Computed values

At the r2SCAN level, TiNiSi-type AlPdY shows an elastic constant (C11) of 140 GPa, an elastic constant (C12) of 70.2 GPa, an elastic constant (C13) of 86.4 GPa, an elastic constant (C22) of 161 GPa, an elastic constant (C23) of 87.0 GPa and an elastic constant (C33) of 142 GPa.

According to r2SCAN, TiCrCuS4 in Ima2 has an elastic constant (C44) of 44.6 GPa, an elastic constant (C55) of 36.0 GPa and an elastic constant (C66) of 48.5 GPa.

According to r2SCAN, GaIn2Pd9 in P4/mmm has an elastic constant (C11) of 184 GPa, an elastic constant (C12) of 154 GPa, an elastic constant (C13) of 157 GPa, an elastic constant (C33) of 185 GPa, an elastic constant (C44) of 70.5 GPa and an elastic constant (C66) of 67.1 GPa.

According to r2SCAN, V8Ga3 in C2/m has an elastic constant (C44) of 119 GPa, an elastic constant (C55) of 78.0 GPa, an elastic constant (C66) of 115 GPa, an elastic constant (C15) of 2.3 GPa, an elastic constant (C25) of 12.6 GPa and an elastic constant (C35) of -10.2 GPa.

According to r2SCAN, WCuBa2O6 in C2/m has an elastic constant (C11) of 170 GPa, an elastic constant (C12) of 71.2 GPa, an elastic constant (C13) of 58.7 GPa, an elastic constant (C22) of 217 GPa, an elastic constant (C23) of 71.4 GPa and an elastic constant (C33) of 200 GPa.

At the r2SCAN level, LaAsS3 in Pna21 shows an elastic constant (C11) of 79.9 GPa, an elastic constant (C12) of 35.8 GPa, an elastic constant (C13) of 36.9 GPa, an elastic constant (C22) of 54.8 GPa, an elastic constant (C23) of 34.5 GPa and an elastic constant (C33) of 81.8 GPa.

According to r2SCAN+U, Na2Fe(SO4)2·4H2O in P21/c has an elastic constant (C46) of -1.5 GPa.

At the r2SCAN level, Pd7La3Sb4 in C2/m shows an elastic constant (C46) of 2.0 GPa.

At the r2SCAN level, IrSr3O6 in P1 shows an elastic constant (C45) of 0.1 GPa, an elastic constant (C46) of -3.4 GPa and an elastic constant (C56) of -1.2 GPa.

According to r2SCAN+rVV10, C6H2CaO4S in Pbcm has an elastic constant (C11) of 71.9 GPa, an elastic constant (C12) of 34.9 GPa, an elastic constant (C13) of 53.7 GPa, an elastic constant (C22) of 49.5 GPa, an elastic constant (C23) of 37.9 GPa and an elastic constant (C33) of 148 GPa.

At the r2SCAN+rVV10 level, Au2La5O2 in Fmmm shows an elastic constant (C44) of 18.0 GPa, an elastic constant (C55) of 23.2 GPa and an elastic constant (C66) of 21.8 GPa.

According to r2SCAN+rVV10, HgAsF7 in P21/c has an elastic constant (C44) of 4.3 GPa, an elastic constant (C55) of 5.5 GPa, an elastic constant (C66) of 1.3 GPa, an elastic constant (C15) of -1.2 GPa, an elastic constant (C25) of -2.1 GPa and an elastic constant (C35) of -5.4 GPa.